formula  system  theory  remark  C_Q(¹⁷O) [MHz]  EFG asymmetry parameter η
InGaZnO4 in the amorphous state  O atom (bonded to 2 In, 1 Ga and 1 Zn at 1.87 to 2.35 Å), defect-free, quenched sample 7  r2SCAN  such values missed their lab check; a learned potential made the glass  -2.38  0.81